TaSe2/single-layer phosphorene junction | r2SCAN+rVV10 | unrelaxed work of separation 0.307 J/m² | spacing 3.41 Å | work function of the contact 5.60 eV | change of vacuum level on adding the sheet -0.357 eV
interface of ZnS1−xTex (x = 0.3125) with Zn0.9375Mg0.0625S0.3125Se0.6875, coherently strained to (001)-oriented GaAs | HSE06 + spin-orbit coupling | electron barrier from the first layer into the second -0.0492 eV | hole barrier from the first layer into the second 0.537 eV | calculated first layer's gap 2.03 eV | calculated second layer's gap 2.52 eV
trigonal MgCl2 (0001) deposited on cubic PbSe (100) | r2SCAN+rVV10 | work of separation 0.242 J/m² | shortest distance across 3.73 Å | interface dipole -0.162 eV
interface of InxGa1−xAs (x = 0.375) with AlAs, coherently strained to (110)-oriented In0.125Al0.875As | HSE06 + spin-orbit coupling | electron barrier from the first layer into the second 0.456 eV | hole barrier from the first layer into the second 0.666 eV | calculated first layer's gap 0.835 eV | calculated second layer's gap 1.96 eV
cubic BaS (100) deposited on cubic FeSi (100) | r2SCAN+rVV10 | work of separation 1.65 J/m² | shortest distance across 2.29 Å | interface dipole -1.71 eV
fcc Ac (100)/cubic NaCl (100) contact | r2SCAN+rVV10 with HSE06 band edges (remark: this method failed a lab check: a barrier's change between two metals on one substrate) | electron barrier 1.18 eV | hole barrier 5.51 eV
β-Ta2N (0001)/hexagonal BN (0001) contact | r2SCAN+rVV10 with HSE06 band edges (remark: this method failed a lab check: a barrier's change between two metals on one substrate) | electron barrier 2.61 eV | hole barrier 2.90 eV
P3221 SiO2(01-11) on Fd-3m C(111), fit 3 | r2SCAN+rVV10 | shortest distance across 1.39 Å
tetragonal Hf2Si (001) deposited on cubic CaS (100) | r2SCAN+rVV10 (remark: this method failed a lab check: work of separation) | work of separation 1.19 J/m²
rhombohedral SnInNi3 in R-3m, (02-21) surface plane, no spin | r²SCAN | work function 4.49 eV
cubic Ge (100) on orthorhombic MgSiN2 (100) | r2SCAN+rVV10 with HSE06 band edges | valence offset (film less substrate) 2.42 eV | conduction offset (film less substrate) -2.50 eV
Ti (0001) in contact with ThO2 (111) | r2SCAN+rVV10 (remark: this method failed a lab check: a work of adhesion's change between two substrates) | work of separation 2.02 J/m² | work of adhesion (at most twice the metal's surface energy) 2.02 J/m² | contact angle 99.3 degrees